Crystal	Case	Functional	Remark	Vertical trap level E_T − E_V(a-HfO2) for charge -1 → -2 [eV]	E_rel (q: -1 → -2, after the vertical transition) [eV]	Mass-weighted distortion ΔQ (-1/-2) [amu^½ Å]
interstitial O near the a-HfO2/a-Al2O3 interface	0.9 Å into the amorphous HfO2 from interface 1, bonded to 1 Hf + 1 O at charge +2, bonded to 2 Al + 1 Hf at charge -2	HSE06 hybrid DFT	one site in one model; a metastable level; not converged with the cell's size; its depth differs with its charge; this method missed its lab check; includes rebonding	3.41	2.17	6.0